Simulation summary

## LiS2SeV [Cm]
AM05 results
remark: doubtful: it includes the strain energy of another functional's geometry
energy of mixing from LiVSe3 and LiVS3 in the Cm structure: -10.37 meV/atom